Simulation summary

compound & symmetry & case & method & remark & result \\
\hline
CaMg$_{2}$Cu$_{2}$ intermetallic & C2/m & (001) face, 10.0 Å film & HSE12s & - & mean density of states in a window of roughly ±0.2 eV centred on E$_{F}$ 0.411 states/eV per atom \\
HgSbAs & P3m1 & (11-20) surface, 15.8 Å film & DFT (PBEsol) & - & mean density of states in a window of roughly ±0.2 eV centred on E$_{F}$ 0.283 states/eV per atom \\
BaSr$_{2}$Ga$_{2}$Si$_{2}$ (barium strontium gallium silicide) & - & (010) thin film, about 12 Å thick (on the ordered crystal's own axes), with La for the outermost Ba & HISS & - & mean density of states in a window of roughly ±0.2 eV centred on E$_{F}$ 0.396 states/eV per atom \\
Ti & P6/mmm & (10-11) surface, 11.4 Å film & r2SCAN meta-GGA & - & mean density of states in a window of roughly ±0.2 eV centred on E$_{F}$ 1.280 states/eV per atom \\
Pd$_{4}$Si (palladium silicide) & P4/nbm & - & MS-B86bl & - & mean density of states in a window of roughly ±0.2 eV centred on E$_{F}$ 0.446 states/eV per atom \\
NbSn2 & I4/mmm & - & HSEsol & - & mean density of states in a window of roughly ±0.2 eV centred on E$_{F}$ 0.310 states/eV per atom; average v$_{F}$ 7.319 10⁵ m/s \\
Ba$_{2}$GaSe (barium gallium selenide) & Cmcm & (001) face, 9.0 Å film & SG4 & - & mean density of states in a window of roughly ±0.2 eV centred on E$_{F}$ 0.430 states/eV per atom \\
VMo$_{3}$Se$_{7}$Te & Cm & 2D slab, 1 layer & r²SCAN+D3(BJ)-ATM & - & mean density of states in a window of roughly ±0.2 eV centred on E$_{F}$ 0.487 states/eV per atom \\
TaW4 & I4/m & - & r2SCAN meta-GGA & - & mean density of states in a window of roughly ±0.2 eV centred on E$_{F}$ 0.347 states/eV per atom \\
SrPtAgGa$_{2}$ intermetallic & P4/nmm & (100) face, 8.8 Å film & DFT (PBEsol) & doubtful & mean density of states in a window of roughly ±0.2 eV centred on E$_{F}$ 0.587 states/eV per atom \\
MgIn$_{6}$Sn$_{2}$ intermetallic & P-3m1 & (11-20) face, 5.2 Å film & r2SCAN meta-GGA & doubtful & mean density of states in a window of roughly ±0.2 eV centred on E$_{F}$ 0.456 states/eV per atom \\
PdCuSn$_{2}$ intermetallic & P-3m1 & (11-20) face, 6.1 Å film & r2SCAN meta-GGA & - & mean density of states in a window of roughly ±0.2 eV centred on E$_{F}$ 0.398 states/eV per atom \\
La6GaSn2 & - & (10-10) film, about 7 Å thick (on the ordered crystal's own axes), with Ce for the outermost La & DFT-LDA & - & mean density of states in a window of roughly ±0.2 eV centred on E$_{F}$ 3.474 states/eV per atom; near-E$_{F}$ spin polarization 55.45 %; maximum site-projected spin moment 0.931 Bohr magnetons \\
Sc2Pt5Zn & - & (100) film, about 8 Å thick (on the ordered crystal's own axes), with Rh for the outermost Pt & HSE06 hybrid DFT & - & mean density of states in a window of roughly ±0.2 eV centred on E$_{F}$ 0.288 states/eV per atom \\
VRu$_{2}$Zn intermetallic & Fm-3m & (110) face, 4.2 Å film & r2SCAN meta-GGA & - & mean density of states in a window of roughly ±0.2 eV centred on E$_{F}$ 1.080 states/eV per atom \\
CaScSe$_{2}$ (calcium scandium selenide) & - & (100) thin film, about 8 Å thick ({110} on the underlying cubic axes), with Ba for the outermost Ca & r2SCAN meta-GGA & - & mean density of states in a window of roughly ±0.2 eV centred on E$_{F}$ 0.531 states/eV per atom \\
MgYNiCu intermetallic & F-43m & - & r2SCAN meta-GGA & - & mean density of states in a window of roughly ±0.2 eV centred on E$_{F}$ 0.660 states/eV per atom; average v$_{F}$ 5.619 10⁵ m/s \\
AuV$_{4}$C$_{2}$S & P-6m2 & (11-20) face, 7.5 Å film & r²SCAN+D3(BJ)-ATM & - & mean density of states in a window of roughly ±0.2 eV centred on E$_{F}$ 0.691 states/eV per atom \\
Sc$_{4}$Zr$_{5}$ intermetallic & I4/mmm & - & DFT (PBEsol) & - & mean density of states in a window of roughly ±0.2 eV centred on E$_{F}$ 1.332 states/eV per atom \\
RuCo$_{4}$Ni intermetallic & Amm2 & (010) face, 5.0 Å film & DFT (PBEsol) & - & mean density of states in a window of roughly ±0.2 eV centred on E$_{F}$ 1.475 states/eV per atom; near-E$_{F}$ spin polarization -34.47 %; maximum site-projected spin moment 1.947 Bohr magnetons \\
Zr$_{2}$Sn intermetallic & P4/nmm & (100) face, 4.1 Å film & DFT (PBEsol) & - & mean density of states in a window of roughly ±0.2 eV centred on E$_{F}$ 1.536 states/eV per atom \\
MoIr intermetallic & P4/mmm & (110) face, 9.7 Å film & r²SCAN+SOC & - & mean density of states in a window of roughly ±0.2 eV centred on E$_{F}$ 0.874 states/eV per atom \\
RuPt & P4/nmm & - & r2SCAN meta-GGA & - & mean density of states in a window of roughly ±0.2 eV centred on E$_{F}$ 0.836 states/eV per atom; average v$_{F}$ 5.479 10⁵ m/s \\
LaAu2GaSn & P4/nmm & (100) surface, 4.5 Å film & optB88-vdW & - & mean density of states in a window of roughly ±0.2 eV centred on E$_{F}$ 0.705 states/eV per atom \\